Simulation summary

Within r2SCAN meta-GGA, Ti2PTe (R3m) is found to have a number of electrons in occupied 3d states per Ti atom of 3.1, a centre of gravity of the occupied Ti 3d states with respect to the Fermi energy of -2.57 eV, a number of electrons in occupied 3p states per P atom of 3.8, a centre of gravity of the occupied P 3p states with respect to the Fermi energy of -4.46 eV, a number of electrons in occupied 5s states per Te atom of 1.7 and a centre of gravity of the occupied Te 5s states with respect to the Fermi energy of -12.65 eV.
Ba2NbVO6 (I4/mmm) was studied in r2SCAN+U, where its B/G equals 1.65, its longitudinal elastic wave velocity (v_l) equals 6.81 km s⁻¹, its transverse sound velocity equals 3.94 km s⁻¹, its Debye velocity equals 4.37 km s⁻¹, its Debye characteristic temperature equals 550 K and its minimum lattice thermal conductivity κ_min equals 1.5 W/(m K).
ZnSeBr (P2/m) was studied in r2SCAN+rVV10, where its CBM effective mass equals 0.55 m0.
Within r2SCAN meta-GGA, HfRhCu2 (I4/mmm) is found to have a mean imaginary dielectric constant ε₂ due to interband transitions at wavelengths of 800 to 2500 nm of 8.5.